Calculated properties

| crystal | symmetry | case | theory | result |
|---|---|---|---|---|
| hexagonal BaAl₂O₄ | P6₃, No. 173 | (0001)-oriented surface, 4 Al termination above 3 O and, on the other side, Ba₃O₃ termination above BaO | DFT (r2SCAN) | mean surface energy 1.20 J/m²; filled surface states above valence top 0.69 eV; mean tensile surface stress averaged over directions -0.1 N/m |
| SrCu4Sn2 | I4/mcm | (110) surface, ending in 2 Sr over Sn and, on the other side, ending in Sn over 2 Cu | DFT (r2SCAN) | mean surface energy 1.04 J/m²; mean tensile surface stress averaged over directions 0.1 N/m |
| ZrNbC2 | R-3m | (10-11) surface, ending in Zr over C and, on the other side, ending in C over Nb | DFT (r2SCAN) | mean surface energy 3.16 J/m²; mean tensile surface stress averaged over directions 0.5 N/m |
| LuPd₂Si₂ | I4/mmm, No. 139 | (101)-oriented surface, Lu termination above Pd and, on the other side, Pd termination above Si | DFT (r2SCAN) | mean surface energy 1.65 J/m²; mean tensile surface stress averaged over directions 0.6 N/m |